Computed values

Formula	Symmetry	Method	Mean Fermi velocity [10⁵ m/s]	Drude plasma energy (mean over directions) [eV]	Resistivity times mean free path, ρλ (mean over directions) [10⁻¹⁶ Ω m²]
Ga2InSn	Fm-3m	r2SCAN	13.34	10.68	6.687